Computed values

Compound, Space group, System, Method, Remark, Result
bare W(110), -, "full inhibitor layer of thiophene (bound by thiophene → C4H4S*), 1.48 nm² cell, 2.7 molecules per nm²", r2SCAN+rVV10, this method missed its lab check on layers' densities and losses, mean energy of reaction per molecule -4.30 eV; re-adsorption reaction energy of the least strongly bound molecule -3.44 eV
gas-phase ion-pair formation e⁻ + EtNH2 → NH2CH2CH2⁺ (rearranged) + H⁻ + e⁻, -, parent molecule: ethylamine, r2SCAN-D4//ωB97X-D3(BJ), not checked against measurements, thermodynamic threshold (T = 0 K) 8.75 eV
the aqueous cleavage of the Si-Si bond of SiH2(OH)-SiH(SiH3)2 (a cluster model of silicon) by HF2⁻, -, "3 further explicit waters, etchant at 1 mol/L, associative path", ωB97M-V/SMD//B3LYP-D4, this method missed its lab check, product complex (PC) electronic energy relative to infinitely separated reactants -168.2 kJ/mol
gaseous SbEt⁻, -, anion of: ethylantimony, ωB97M-V//ωB97X-D3(BJ), -, multiplicity of the most stable spin state 2
P21/c monoclinic ZrO2 with 6.25% Gd and 6.25% Sc cation-site substitution and 3.12% compensating O-site vacancies, -, "stress-free, Zr28Gd2Sc2O62 SQS supercell, one configuration", r2SCAN+rVV10, -, direction-averaged clamped-strain static permittivity 19.4; lowest principal static κ at fixed strain 16.7; intermediate principal value of the clamped static dielectric tensor 19.8; highest principal static relative permittivity at constant strain 21.6
near-interfacial H_i defect in an a-HfO2/a-In3GaZn2O8 stack, -, "0.8 Å inside a-In3GaZn2O8 from interface 2, coordinated by 1 O (q = +1) or 1 In (q = -1)", HSE, one site in one model, "net magnetic moment (spin only) in charge state +1 0.00 Bohr magnetons; nearest-neighbour distance of the H atom (H–O), q = +1 0.976 angstrom; net atomic charge on the H atom from IAO population analysis, charge state +1 0.34 e"
Pd2B, "Pnnm, No. 58", "r2SCAN-relaxed structure, c < a < b", r2SCAN + SOC + Boltzmann transport with a constant mean free path, the same calculation in r2SCAN missed its lab check; so anisotropic that a polycrystal's value can lie far from the mean, "low-field ordinary Hall constant at 295 K for a field applied along the a direction (positive if hole-like) 2.25 ×10⁻¹⁰ m³/C; low-field Hall coefficient R0 for H ∥ b at T = 295 K -0.489 ×10⁻¹⁰ m³/C; low-field ordinary Hall coeff. (295 K, B ∥ c, n-type negative) 0.966 ×10⁻¹⁰ m³/C; ordinary Hall effect (OHE) coefficient averaged over orientations at 295 K (weak field, negative for electrons) 0.908 ×10⁻¹⁰ m³/C"
cleavage of the Si-N bond in Si(NH2)3-NH2 (Si3N4 cluster model) by aqueous F⁻ in the presence of NH4⁺, -, "1 M pre-complexed etchant, +3 explicit H2O, associative route, alternative to the lowest route found", DLPNO-CCSD(T)/CBS//B3LYP-D4 plus ωB97M-V/SMD solvation, this method missed its lab check; ωB97M-V's Si-N barriers are far below those from measured etch rates, maximum Gibbs energy rise from the reactants or any minimum to a later transition state at 25 °C 47.0 kJ/mol
reaction H2SO4 + Ge(OH)3(OSiH3) → S(O)2(OH)(OGe(OH)3) + SiH3(OH) in aqueous solution, -, "1 molar in pure water, molecules treated as undissociated, explicit solvent omitted", LC-ωPBE-D3(BJ)/SMD//B3LYP-D4, checked against only a few measurements, ΔrG(25 °C) 7.2 kJ/mol
*CH3CNCH + *O → *CH2CNCH + *OH on Ir(111), -, -, optB88-vdW//rev-vdW-DF2, not checked against measurements, "surface reaction energy ΔE, each adsorbate in its own cell 0.25 eV"
gaseous GaMe(NMe2)⁻, -, "singlet, anion of: (dimethylamido)(methyl)gallium", ωB97X-D3(BJ), -, q_Hirshfeld(Ga) -0.16 e; methyl ligand charge (Hirshfeld) -0.38 e; Hirshfeld charge on the NMe2 ligand -0.46 e
interstitial Cl in amorphous In-Ga-O with an In/Ga atomic ratio of 1/5, -, "site with chloride when q = -1, Cl–Ga and Cl–In bond lengths 2.51 and 2.64 Å respectively, n-type limit with EF at the CBM, vs. 1/2 Cl2", DD-PBE0, a learned potential made the glass; not checked against measurements; one site in one model, defect formation energy E^f[X^q] for q = -1 -1.15 eV
4-layer stack of GaSe in AbbA BccB CaaC AbbA stacking, -, "stacking order: bottom → top, anions: uppercase", DFT-LDA, not checked against measurements; the LDA lacks long-range dispersion, interlayer binding energy per unit area per interface 8.88 meV/Å^2
MoCl4 on H-precovered Mo(110) (10.7 H/nm²), -, cell cross-section 1.12 nm^2, optB88-vdW//rev-vdW-DF2, the same calculation in rev-vdW-DF2 missed its lab check on clean surfaces; it may split as it lands, "adsorption energy, with more negative values meaning stronger binding -4.31 eV"
a free-standing (110) film of 13 cation layers cut from anatase (I41/amd) TiO2, -, bare, LDA on r2SCAN+rVV10 geometries, not checked against measurements; these methods wrongly put other TiO2 phases below rutile, "relative energy with respect to the bulk rutile phase (P42/mnm) 313.9 meV per cation; relative energy of the corresponding bulk phase (bulk rutile, P42/mnm, taken as zero) -35.8 meV per cation"
"aqueous Si(CH2SiH3)(OH)2-NHSiH3 + HF + H3O⁺ reaction (Si–N cleavage, SiCN cluster model)", -, "1 M pre-complexed etchant, +3 explicit H2O, associative route", ωB97M-V/C-PCM//B3LYP-D4, this method missed its lab check; ωB97M-V's Si-N barriers are far below those from measured etch rates, maximum Gibbs energy rise from the reactants or any minimum to a later transition state at 25 °C 16.9 kJ/mol; decadic logarithm of the Eyring–Polanyi rate per bond in s⁻¹ at 25 °C with the pre-formed etchant complex at 1 mol dm⁻³ 9.8
cubic BP, -, "Al_i, defect charge +3, concentration 1e20 cm⁻³, carrier-phonon scattering not included", PBEsol (partly with r2SCAN force constants) + T-matrix and Boltzmann transport, "the same calculation in r2SCAN missed its lab check on dopants that give free carriers; from a small supercell, whose images affect the defect strongly", lattice thermal conductivity at 300 K with defect scattering from force-constant changes only (defect mass neglected) 311 W/(m·K)
Ne + Y system (two neutral atoms in free space), -, "zero of energy at infinitely separated atoms, lowest electronic state obtained", scalar-relativistic ωB97M-V, not checked against measurements, interaction energy at a separation of 0.5 Å 818.5 eV; interaction energy at a separation of 0.6 Å 472.5 eV; interaction energy at a separation of 0.7 Å 273.7 eV; interaction energy at a separation of 0.8 Å 164.2 eV; interaction energy at a separation of 0.9 Å 103.6 eV; interaction energy at a separation of 1 Å 68.01 eV
a-InGaZnO4, -, "Zn atom (bonded to 5 O; 2.86 Å from the defect) at interstitial H (charge -1; as a hydroxyl; nearest metals Ga at 2.4 Å, Ga at 2.6 Å, Zn at 2.9 Å, In at 2.9 Å and Zn at 3.0 Å)", HSE06 on r2SCAN geometries, "such values missed their lab check; a learned potential made the glass; it may ionize in a larger cell; metals trap two of the electrons, and in HSE06 such forms are almost never as stable as charge +1; includes a lasting rearrangement of the glass", nuclear quadrupole coupling constant C_Q of ⁶⁷Zn -18.5 MHz
interstitial C in the Nb(110) subsurface, -, "energetically most favourable site up to 2.15 Å into the slab, at 1.6 C atoms per square nanometre", r2SCAN+rVV10 on rescaled rev-vdW-DF2 geometries, the same calculation in rev-vdW-DF2 missed its lab check on pure metals, "absorption energy (μ_C = E(CH4) − 2 E(H2), gas-phase references, exothermic negative) 0.23 eV; energy relative to the C adatom -0.07 eV"
interfacial H in the Rh(111)/N-TiN(111) coincidence interface (N-terminated TiN), -, "one impurity atom per 1.00 nm², near-coincidence match of 16:13 surface cells, in-plane rotation 13.9°, misfit accommodated by straining TiN -0.4% and -0.4%", r²SCAN, "not checked against measurements; an idealized interface, with no sites tried inside the TiN", "ΔE_seg for the lowest-energy segregation site, bulk Rh interstitial reference (negative = attractive) -0.03 eV"
amorphous In2O3, -, "O atom (bonded to 4 In; 2.36 Å from the defect) at interstitial H (charge -1; as H on metal; nearest metals In at 1.8 Å, In at 2.0 Å, In at 2.2 Å, In at 3.0 Å and In at 3.4 Å)", r²SCAN, "not checked against measurements; a learned potential made the glass; usually not the lowest form at this charge; includes a lasting rearrangement of the glass; without the cell's charged background, about 0.2 eV higher per unit of positive charge; with the core hole its sign may differ", O 1s XPS binding energy shift (initial-state approximation) referenced to the mean of all O sites in the defect-free film 0.08 eV; initial-state oxygen 1s core-electron binding energy minus that of the same atom without the defect -0.20 eV
amorphous SiO2 with 4.1 OH per nm², -, "reaction [CHO2]* + Mo(CO)6 → [CHO2]Mo(CO)5* + CO at a full inhibitor layer of HCOOH (bound by HCOOH + OH* → CHO2* + H2O; 4.1 per nm²), less one molecule per cell,, 1.45 nm² cell, gas at 10 Pa", transition-state theory on ωB97M-V//r2SCAN+rVV10, "not checked against measurements; from a constrained structure, not a true saddle; one patch of a glass that a learned potential made; the slab has a lower form; with estimated vibrations", Arrhenius activation energy for reaction from the adsorbed state (250 °C) 1.57 eV; log10 of the rate constant from the adsorbed state in s⁻¹ at 250 °C -2.2; log10 of the reverse rate constant in s⁻¹ at 250 °C 6.0; lg of the reactive collision probability at the surface at 250 °C -10.5
gas-phase bond fission of InCl2(NSi2H6) yielding InCl(NSi2H6) + Cl, -, -, r2SCAN-D4//ωB97X-D3(BJ), not checked against measurements, BDE(0 K) 3.71 eV